[DFT-LDA] intermetallic AuCu2(11-20) slab [P-3m1], 5.4 Å thin film: work function φ = 5.10 eV